DFT results

[r2SCAN+rVV10 shifted to the HSE06 gap] C16H10O10Zn2 (P-1): refractive index n (λ → ∞) = 1.86, ε_inf = 3.46, n(589 nm) = 1.95, long-wavelength Δn = 0.491, birefringence at 589 nm = 0.620, Vd = 12
[r2SCAN+rVV10 shifted to the HSE06 gap] HgCsAsS₃ (No. 14): refractive index n (λ → ∞) = 2.31, ε_inf = 5.33, n(589 nm) = 2.46, long-wavelength Δn = 0.193, birefringence at 589 nm = 0.260, Vd = 9.7
[r2SCAN+U shifted to the HSE06 gap] Ba2CoTaO6 (I4/mmm): refractive index n (λ → ∞) = 2.25, ε_inf = 5.07, n(589 nm) = 2.40, long-wavelength Δn = 0.186, birefringence at 589 nm = 0.320, threshold energy for direct absorption of 1 per micrometer = 2.66 eV
[r2SCAN+rVV10 shifted to the HSE06 gap] Ba₄PSe₂Cl (No. 10): refractive index n (λ → ∞) = 2.33, ε_inf = 5.45, n(589 nm) = 2.49, long-wavelength Δn = 0.064, birefringence at 589 nm = 0.237, threshold energy for direct absorption of 1 per micrometer = 1.41 eV
[r2SCAN shifted to the HSE06 gap] VZnAsO₆ (No. 163): refractive index n (λ → ∞) = 2.40, ε_inf = 5.75, n(589 nm) = 2.59, long-wavelength Δn = 0.199, birefringence at 589 nm = 0.223, Vd = 8.2
[r2SCAN+U+rVV10 shifted to the HSE06 gap] rubidium manganese chloride Rb₂MnCl₅ (No. 107): refractive index n (λ → ∞) = 1.80, ε_inf = 3.25, n(589 nm) = 2.15, long-wavelength Δn = 0.182, birefringence at 589 nm = 0.377, threshold energy for direct absorption of 1 per micrometer = 2.21 eV
[r2SCAN+rVV10 shifted to the HSE06 gap] potassium magnesium aluminum chloride KMgAlCl₆ (No. 163): refractive index n (λ → ∞) = 1.65, ε_inf = 2.73, n(589 nm) = 1.67, long-wavelength Δn = 0.009, birefringence at 589 nm = 0.010, Vd = 52
[r2SCAN shifted to the HSE06 gap] gadolinium hafnium oxide Gd₂HfO₅ (No. 63): refractive index n (λ → ∞) = 1.90, ε_inf = 3.59, n(589 nm) = 1.93, long-wavelength Δn = 0.038, birefringence at 589 nm = 0.041, Vd = 44